First-principles data

ordered AlP0.6As0.4 (R3m); PBEsol; hole mass (harmonic mean over directions): 0.341 m_e
ordered Ga0.125Al0.875P (Pm), -1% uniaxial strain along [010]; LAK; hole mass (harmonic mean over directions): 0.482 m_e
Cs2HgS2 (Pbam), +2.4% biaxial strain in the (010) plane; GLLB-SC (remark: doubtful); hole mass (harmonic mean over directions): 4.280 m_e
ordered Cd0.5Zn0.5S (Ima2), -4.5% biaxial strain in the (100) plane; r²SCAN+rVV10; hole mass (harmonic mean over directions): 0.445 m_e
LaSc2YO6 (R32); PBEsol; hole mass (harmonic mean over directions): 0.793 m_e
Si2CO6 (C2), -1% uniaxial strain along [010]; PBE; hole mass (harmonic mean over directions): 2.801 m_e; energy relative to the unstrained cell: 0.545 meV/atom; uniaxial stress, positive in tension: -1.279 GPa
B2NP (R3m); r2SCAN; hole mass (harmonic mean over directions): 0.286 m_e
W2MoO9 (Cmmm), +1% uniaxial strain along [010]; PBEsol (remark: doubtful: the gap is so narrow that the bands may be inverted); hole mass (harmonic mean over directions): 1.856 m_e
GeSc2SeTe3 (Imm2), +4.5% biaxial strain in the (100) plane, other dimensions held; PBE; hole mass (harmonic mean over directions): 0.292 m_e; energy relative to the unstrained cell: 31.38 meV/atom; mean in-plane stress, positive in tension: 3.356 GPa
Al3PAsSb (Imm2); r²SCAN+rVV10; hole mass (harmonic mean over directions): 0.273 m_e
SiCO4 (C2); r2SCAN (remark: doubtful); hole mass (harmonic mean over directions): 4.051 m_e
zirconium tetraiodide (ZrI4) (P2/c), at 6 GPa; r²SCAN+D3(BJ); hole mass (harmonic mean over directions): 0.417 m_e
calcium nitride fluoride (Ca2NF) (P-3m1); GLLB-SC (remark: doubtful); hole mass (harmonic mean over directions): 1.582 m_e
iron trigallide (FeGa3) (P42/mnm), +2% biaxial strain in the (001) plane, other dimensions held; PBE; hole mass (harmonic mean over directions): 1.939 m_e; energy relative to the unstrained cell: 9.737 meV/atom; mean in-plane stress, positive in tension: 4.649 GPa
TiSiO4 (Cmmm); revPBE; hole mass (harmonic mean over directions): 1.881 m_e
Al3GaAs4 (P-43m), +1.5% biaxial strain in the (111) plane; PBEsol+D3(BJ); hole mass (harmonic mean over directions): 0.157 m_e